Simulation summary

Calculations on pyrite-type SiN2 with SCAN yield a V/N of 7.3 A^3/atom.
With HISS, we obtain for MnSTe (F-43m) (remark: without LO-TO splitting) a highest Γ-point phonon frequency of 519 cm^-1.
With DFT (PBEsol), we obtain for ZrSn2CuN (P4/mmm) a formation energy per atom of 0.04 eV atom⁻¹.
With TPSS, we obtain for CaFe2Si2 (I4/mmm) a D(E) averaged from about 0.2 eV below to about 0.2 eV above E_F of 0.713 states/eV per atom, a spin polarization near E_F of -40.91 % and a maximum site-projected spin moment of 1.635 Bohr magnetons.
With HISS, we obtain for NbIrAgAl (F-43m) a G_VRH of 30.18 GPa, a modulus of elasticity (Hill average) of 86.47 GPa, an elastic stiffness c11 of 222.5 GPa, an elastic stiffness c12 of 209.9 GPa, an elastic stiffness c44 of 73.28 GPa and a Poisson's ratio (Hill) of 0.433.
With DD-RSH-CAM, we obtain for ZnCd4SSe4 (Imm2) (shear strain of +4.5% between the [100] and [010] directions) a calculated energy band gap of 1.75 eV.
With HSE06 hybrid DFT, we obtain for Ca3MgC8 (Immm) (remark: doubtful: it includes the strain energy of another functional's geometry) an energy of mixing ΔE_mix (reference states: MgC2 and CaC2, both in space group P42/mnm) of 34.13 meV per atom.
With r2SCAN+rVV10, we obtain for SnGeSi4 (Cm) a directional harmonic mean hole mass ⟨1/m_h*⟩⁻¹ of 0.170 m_0.
With r2SCAN meta-GGA, we obtain for D022 VNi3 (uniaxially strained by +0.8% along [001]) a min. optical phonon freq. at Γ (imag. as negative) of 211.6 cm^-1.
With r2SCAN meta-GGA, we obtain for SrZnO2 (R-3m) (under biaxial strain of +2% in the (10-10) plane) a lattice parameter along the a axis of 3.772 Å, a lattice constant c of 18.24 Å, a volumetric mass density of 4.022 g/cm^3, an average nearest-neighbor distance of 1.947 Å, a shortest Sr nearest-neighbour distance of 2.531 Å and a first-shell Sr bond distance (max.) of 2.558 Å.
With r2SCAN meta-GGA, we obtain for Ta2NbRu2Cu (P4mm) a V/N of 15.6 A^3/atom.
Calculations on GeSn2 (P3m1) with r2SCAN+SOC yield a V/N of 31.1 A^3/atom.
With SevenNet-0 (machine-learned potential), we obtain for Fe2Co3Pd (P4mm) (with the lattice vectors of Fe2Co3Ni) (remark: without LO-TO splitting) a highest Γ-point phonon frequency of 289 cm^-1.
With PET-OMat-S (machine-learned potential), we obtain for Zn6S3TeSe2 (C2) a V/N of 22.8 A^3/atom.
Calculations on Ba2Zn2Al (Immm) with HSE06 hybrid DFT yield a bulk modulus of 27 GPa.
Calculations on YTiAl (P4/nmm) with HSE06 hybrid DFT yield a V/N of 22.7 A^3/atom.
Calculations on Li2HfWO6 (R-3) with HSE06 hybrid DFT yield a bulk modulus of 148 GPa.
Calculations on Hf3Mg2 (R-3m) with r2SCAN meta-GGA yield a D(E) averaged from about 0.2 eV below to about 0.2 eV above E_F of 1.121 states/eV per atom.
With HSE12, we obtain for K2Li2TiSe4 (C2/m) a calculated min. direct gap of 1.372 eV.
Calculations on NaAcSbH (P-6m2) (+2% uniaxial strain along [0001], other dimensions held) with DFT (PBEsol) (remark: without LO-TO splitting) yield a highest Γ-point phonon frequency of 818 cm^-1.
Calculations on ZnTe (P6422) (under biaxial strain of +1.2% in the (11-20) plane) with bond-order (force field) (remark: doubtful: it relaxed to a cell whose proportions differ from the given one's by over 8%) yield a min. optical phonon freq. at Γ (imag. as negative) of 39.82 cm^-1.
Calculations on Cs4Sn4Br5Cl7 (Pm) with r2SCAN meta-GGA yield a calculated energy band gap of 3.23 eV.
Calculations on Nb3WB4 (Cm) with PET-OMat-S (machine-learned potential) yield a G_VRH of 189.7 GPa, a modulus of elasticity (Hill average) of 462.4 GPa, a Poisson's ratio (Hill) of 0.219, a v_L (polycrystal) of 7.518 km s⁻¹, an isotropic aggregate V_S of 4.510 km s⁻¹ and an elastic Debye temperature θ_D of 662.8 K.
With r2SCAN meta-GGA, we obtain for SrSiF (R-3m) a volumetric mass density of 3.715 g/cm^3, an average nearest-neighbor distance of 2.475 Å, a lattice parameter along the a axis of 3.997 Å, a lattice constant c of 26.11 Å and an average distance from the Si site to its first coordination shell of 2.463 Å.
Calculations on CoCuGa2 (I-4m2) with r2SCAN meta-GGA yield a formation energy per atom of -0.07 eV atom⁻¹.
Calculations on CaRhCu4 (F-43m) with HISS+SOC yield a D(E) averaged from about 0.2 eV below to about 0.2 eV above E_F of 0.271 states/eV per atom.
Calculations on PtCu2Al4 (Cmmm) with PET-OMat-S (machine-learned potential) yield a formation energy per atom of -0.46 eV atom⁻¹.
With PET-OMAD-S (machine-learned potential), we obtain for Mg4SbPN6 (Cm) a formation energy per atom of -0.73 eV atom⁻¹.
With PET-OMAD-S (machine-learned potential), we obtain for Cs2BaCd2Se4 (C2/m) (uniaxially strained by +2.4% along [100]) a strain energy per atom of 2.319 meV per atom and a longitudinal stress in uniaxial tension (+) or compression (−) of 0.886 GPa.
Calculations on NbRu5Si4 (P4/mmm) with PET-OMat-S (machine-learned potential) yield a bulk modulus of 236 GPa.
With DFT-LDA, we obtain for Ga4PAsSb2 (Pmm2) a formation energy per atom of -0.22 eV atom⁻¹.
Calculations on Ti3Mn (Immm) (at 6 GPa) with DFT (PBEsol) yield a D(E) averaged from about 0.2 eV below to about 0.2 eV above E_F of 0.956 states/eV per atom and a mean magnitude of the group velocity on the Fermi surface of 2.807 10⁵ m/s.